Q: What does r2SCAN meta-GGA give for La on Hf's site next to Si on Hf's site in monoclinic HfO2 (P21/c) (charge -1)?
A: The Bader effective charge of an individual Hf atom at a distance of 4.8 Å from the defect center is 2.64 e.